When the (112̄0) facet of trigonal GaFeCsF₆ (P312) (5.4-Å-thick slab) is calculated with HISS, the calculated band gap is 5.00 eV.
When the (0 1 0) facet of orthorhombic CN (Pnnm) (10.6-Å-thick slab) is calculated with r²SCAN, the calculated band gap is 0.00 eV.
We ran OFR2 on tetragonal InPt₂Mg (I4/mmm) and found that its calculated band gap is 0.00 eV.
When the (100) surface of GeSi3 (Pmmn) (5.8 Å film, hydrogen-capped) is calculated with HSE06, the calculated band gap is 2.14 eV.
When hexagonal Al₃In₂PdY₃ (P6̄2m) is calculated with LDA, the calculated band gap is 0.00 eV.
We ran HSE06+D3(BJ) on orthorhombic ReWMoTaSe₈ (Pmm2) and found that its calculated band gap is 0.00 eV.
We ran HISS on the (112̄0) facet of hexagonal La₂AsSb (P6₃/mmc) (6.6-Å-thick slab) and found that its calculated band gap is 0.50 eV.
When the (1 1 0) facet of tetragonal Fe₈Si (I4/mmm) (10.3-Å-thick slab) is calculated with vdW-DF-cx, the calculated band gap is 0.00 eV.
We ran PBEsol on the (1 0 0) facet of orthorhombic NiMgO₃ (Pnma) (10.2-Å-thick slab) and found that its calculated band gap is 0.00 eV.
When monoclinic Sc₆Se₂S₃ (C2/m) is calculated with HSE06, the calculated band gap is 0.00 eV.
When the (1 0 0) facet of monoclinic PtLaGe₃ (P2/m) (12.7-Å-thick slab) is calculated with HSE06, the calculated band gap is 0.00 eV.
We ran PBEsol on the (1 1 0) facet of tetragonal Al₅Y₄La (P4/mmm) (10.2-Å-thick slab) and found that its calculated band gap is 0.00 eV.
We ran LDA on the (1 1 0) facet of tetragonal InIr₂W (P4/mmm) (12.1-Å-thick slab) and found that its calculated band gap is 0.00 eV.
Experimentally, bulk Al2BaS4 (cubic, Pa-3) has a band gap of 4.1 eV. We ran HISS+SOC on the (1 0 0) facet of tetragonal Al₂BaS₄ (P4/nbm) (15.3-Å-thick slab) and found that its calculated band gap is 5.02 eV.
We ran HSE06 on cubic RhNbSb (F4̄3m) and found that its calculated band gap is 0.00 eV.
When Li2CdSiSe2STe (Cm) is calculated with HSE06, the calculated band gap is 2.64 eV.
When orthorhombic AgCu₂Au₉ (Cmmm) is calculated with HISS, the calculated band gap is 0.00 eV.
When tetragonal Cu₄Pt₃ (I4/mmm) is calculated with HISS, the calculated band gap is 0.00 eV.
When orthorhombic BiNiTe (Pmn2₁) is calculated with HSEsol, the calculated band gap is 0.00 eV.
When the (1 0 0) facet of orthorhombic SnGeTe₂ (Fdd2) (19.4-Å-thick slab) is calculated with HISS+SOC, the calculated band gap is 0.57 eV.
When bulk V3Al (A15, Pm-3n) is measured, the band gap is 0 eV (a metal, no gap). When the (110) surface of V3Al (P4/mmm) (10.8 Å film) is calculated with HSE06, the calculated band gap is 0.00 eV.
When a (110) film of Ni2CuSb (about 10 Å thick, with Ag for the outermost Cu) is calculated with HSE06, the calculated band gap is 0.00 eV.
We ran HSE06 on monoclinic Pd₇V₅ (C2/m) and found that its calculated band gap is 0.00 eV.
We ran HSE06 on the (101̄0) facet of hexagonal AuCaSb (P6₃mc) (12.1-Å-thick slab) and found that its calculated band gap is 0.55 eV.